## amorphous InGaZnO4, Zn atom (bonded to 5 O; 3.47 Å from the defect) at interstitial H (charge -1; as a hydroxyl; nearest metals Zn at 2.5 Å, Zn at 2.6 Å, In at 2.6 Å, In at 2.8 Å and Ga at 2.9 Å)
DFT (r2SCAN) results
remark: not checked against measurements; a learned potential made the glass; metals trap two of the electrons, and in HSE06 such forms are almost never as stable as charge +1; includes a lasting rearrangement of the glass; without the cell's charged background, about 0.2 eV higher per unit of positive charge; with the core hole its sign may differ
initial-state Zn 1s core-level binding energy shift relative to the Zn average in the defect-free film: -0.61 eV
Zn 1s binding energy shift in the initial-state approximation, relative to the same atom without the defect: -0.17 eV

## a-In–Ga–Zn–O with cation ratio In:Ga:Zn = 1:1:4, Zn atom (bonded to 4 O; 2.63 Å from the defect) at interstitial H (charge -1; as H on metal; nearest metals Zn at 1.6 Å, Zn at 1.9 Å, Zn at 2.6 Å, Zn at 2.8 Å and Zn at 2.9 Å)
DFT (r2SCAN) results
remark: not checked against measurements; a learned potential made the glass; usually not the lowest form at this charge; includes a lasting rearrangement of the glass; without the cell's charged background, about 0.2 eV higher per unit of positive charge; with the core hole its sign may differ
initial-state Zn 1s core-level binding energy shift relative to the Zn average in the defect-free film: 0.74 eV
Zn 1s binding energy shift in the initial-state approximation, relative to the same atom without the defect: 0.39 eV